First-principles data

We ran LAK on r2SCAN geometries on an O atom (bonded to 3 Ga; to 4 Ga without the defect; 2.85 Å from the defect) at an O vacancy holding two H (charge +2; as one H on metal and a hydroxyl; the missing O was bonded to 3 Ga; nearest metals Ga at 1.8 Å, Ga at 1.8 Å, Ga at 2.3 Å, Ga at 2.9 Å and Ga at 3.3 Å) in amorphous-phase Ga₂O₃ (remark: such values missed their lab check; a learned potential made the glass; the sign means little, as η is near 1) and found that its quadrupole coupling C_Q of ¹⁷O is -4.14 MHz.

When an O atom (neighbours Ga at 1.86 Å (which has 4 O), In at 2.05 Å (4 O), In at 2.37 Å (6 O); 2.42 Å from the defect) at an O vacancy (charge 0; the missing O was bonded to 2 In and 1 Ga; nearest metals In at 1.6 Å, Ga at 1.6 Å, In at 2.3 Å, In at 3.2 Å and Ga at 3.5 Å) in amorphous In-Ga oxide (In:Ga = 3:1) is calculated with HSE06 on r2SCAN geometries (remark: such values missed their lab check; a learned potential made the glass), the quadrupole coupling C_Q of ¹⁷O is 5.55 MHz and the field-gradient asymmetry η is 0.33.

We ran LAK on r2SCAN geometries on an O atom (of a hydroxyl; neighbours In at 2.11 Å (which has 5 O), In at 2.28 Å (6 O); H at 0.994 Å; 0.99 Å from the defect) at interstitial H (charge +1; as a hydroxyl; nearest metals Zn at 2.5 Å, In at 2.6 Å, In at 2.6 Å, Zn at 2.7 Å and In at 2.8 Å) in amorphous In-Zn oxide (In:Zn = 2:1) (remark: such values missed their lab check; a learned potential made the glass; the sign means little, as η is near 1) and found that its quadrupole coupling C_Q of ¹⁷O is -4.58 MHz and its field-gradient asymmetry η is 0.89.

We ran HSE06 on r2SCAN geometries on an O atom (bonded to 1 In, 1 Ga and 1 Zn; 3.63 Å from the defect) at an O vacancy holding one H (charge +1; as H on metal; the missing O was bonded to 1 In, 1 Ga and 2 Zn; nearest metals Zn at 1.9 Å, Zn at 1.9 Å, In at 2.2 Å, Ga at 2.5 Å and Ga at 3.6 Å) in amorphous In-Ga-Zn oxide (In:Ga:Zn = 1:4:1) (remark: such values missed their lab check; a learned potential made the glass) and found that its quadrupole coupling C_Q of ¹⁷O is 5.74 MHz.

When an O atom (bonded to 3 In; 3.30 Å from the defect) at an O vacancy holding one H (charge -1; as H on metal; the missing O was bonded to 3 In; nearest metals In at 1.7 Å, In at 1.9 Å, In at 2.3 Å, Zn at 3.0 Å and In at 3.8 Å) in amorphous indium zinc oxide with an atomic In:Zn ratio of 5:1 is calculated with LAK on r2SCAN geometries (remark: such values missed their lab check; a learned potential made the glass; it may ionize in a larger cell; metals trap two of the electrons, and in HSE06 such forms are almost never as stable as charge +1; the sign means little, as η is near 1), the quadrupole coupling C_Q of ¹⁷O is -4.32 MHz.

We ran r2SCAN meta-GGA on an O atom (bonded to 2 In and 1 Ga; 3.09 Å from the defect) at interstitial H (charge -1; as a hydroxyl; nearest metals In at 2.6 Å, In at 2.6 Å, In at 2.7 Å, Ga at 3.1 Å and In at 3.1 Å) in amorphous In-Ga-Zn-O (In:Ga:Zn = 4:1:1) (remark: such values missed their lab check; a learned potential made the glass; metals trap two of the electrons, and in HSE06 such forms are almost never as stable as charge +1; includes a lasting rearrangement of the glass) and found that its quadrupole coupling C_Q of ¹⁷O is 3.48 MHz and its field-gradient asymmetry η is 0.72.

When an O atom (neighbours Zn at 1.91 Å (which has 4 O), Zn at 1.94 Å (3 O), Zn at 2.00 Å (3 O), In at 2.16 Å (5 O); 2.59 Å from the defect) at an O vacancy holding one H (charge +1; as H on metal; the missing O was bonded to 1 In and 3 Zn; nearest metals Zn at 2.0 Å, Zn at 2.1 Å, In at 2.4 Å, Zn at 2.8 Å and Zn at 3.4 Å) in amorphous indium zinc oxide with an atomic In:Zn ratio of 1:3 is calculated with HSE06 on r2SCAN geometries (remark: such values missed their lab check; a learned potential made the glass), the quadrupole coupling C_Q of ¹⁷O is -1.53 MHz and the field-gradient asymmetry η is 0.58.

When an O atom (bonded to 1 In and 2 Ga at 1.87 to 2.19 Å) in amorphous In-Ga-Zn-O (In:Ga:Zn = 1:2:1) (quenched structure 5, no defects) is calculated with LAK on r2SCAN geometries (remark: such values missed their lab check; a learned potential made the glass), the quadrupole coupling C_Q of ¹⁷O is 5.37 MHz.

We ran LAK on r2SCAN geometries on an O atom (bonded to 2 In, 1 Ga and 1 Zn; 2.83 Å from the defect) at interstitial H (charge -1; as a hydroxyl; nearest metals Ga at 2.3 Å, In at 2.6 Å, In at 2.8 Å, In at 2.8 Å and Ga at 3.0 Å) in amorphous In-Ga-Zn-O (In:Ga:Zn = 3:1:2) (remark: such values missed their lab check; a learned potential made the glass; it may ionize in a larger cell; metals trap two of the electrons, and in HSE06 such forms are almost never as stable as charge +1) and found that its quadrupole coupling C_Q of ¹⁷O is 2.73 MHz.

We ran LAK on r2SCAN geometries on an O atom (bonded to 4 Zn; 3.96 Å from the defect) at an O vacancy (charge 0; the missing O was bonded to 2 Ga and 1 Zn; nearest metals Ga at 1.3 Å, Ga at 1.5 Å, Zn at 2.6 Å, Zn at 3.1 Å and Zn at 3.1 Å) in amorphous Ga-Zn oxide (Ga:Zn = 1:5) (remark: such values missed their lab check; a learned potential made the glass) and found that its quadrupole coupling C_Q of ¹⁷O is 1.15 MHz.

When an O atom (bonded to 2 In and 1 Ga; 3.97 Å from the defect) at interstitial H (charge +1; as a hydroxyl; nearest metals Zn at 2.3 Å, Zn at 2.4 Å, Ga at 2.8 Å, Zn at 3.1 Å and Ga at 3.2 Å) in amorphous In-Ga-Zn-O (In:Ga:Zn = 1:1:2) is calculated with HSE06 on r2SCAN geometries (remark: such values missed their lab check; a learned potential made the glass), the quadrupole coupling C_Q of ¹⁷O is 5.41 MHz.

We ran r2SCAN meta-GGA on an O atom (bonded to 2 In and 1 Ga; 3.31 Å from the defect) at interstitial H (charge -1; as a hydroxyl; nearest metals Ga at 2.5 Å, In at 2.5 Å, In at 2.7 Å, In at 2.7 Å and In at 2.8 Å) in amorphous indium gallium oxide with an atomic In:Ga ratio of 1:1 (remark: such values missed their lab check; a learned potential made the glass; it may ionize in a larger cell; metals trap two of the electrons, and in HSE06 such forms are almost never as stable as charge +1; includes a lasting rearrangement of the glass) and found that its quadrupole coupling C_Q of ¹⁷O is 5.44 MHz and its field-gradient asymmetry η is 0.47.